First-principles data

ferroelectric orthorhombic zirconia, Cd atom occupying a Zr lattice site | r²SCAN | Bader charge of the Cd atom in charge state 0: 1.36 e | Bader charge of the Cd atom in charge state -1: 1.43 e | Bader charge of the Cd atom in charge state -2: 1.37 e
CuAu-ordered GaAlAs₂, Cd atom occupying a Ga lattice site, chemically ordered alloy | r²SCAN | Bader charge of the Cd atom in charge state -1: 0.53 e